K2ZnCl2F2 (space group I4/mmm) by DFT (r2SCAN) → number of 3p electrons per potassium atom in filled states 6.0, centre of gravity of the occupied K 3p states with respect to the top of the valence band -10.63 eV, number of 3d electrons per zinc atom in filled states 10, centre of gravity of the occupied Zn 3d states with respect to the top of the valence band -4.01 eV, number of 3p electrons per chlorine atom in filled states 5.7, centre of gravity of the occupied Cl 3p states with respect to the top of the valence band -0.81 eV
TiMnRhAl (space group I-4m2) by DFT (r2SCAN) → number of 3d electrons per titanium atom in filled states 2.9, centre of gravity of the occupied Ti 3d states with respect to the top of the valence band -2.25 eV, number of 3d electrons per manganese atom in filled states 5.7, centre of gravity of the occupied Mn 3d states with respect to the top of the valence band -2.93 eV, number of 4d electrons per rhodium atom in filled states 8.3, centre of gravity of the occupied Rh 4d states with respect to the top of the valence band -3.34 eV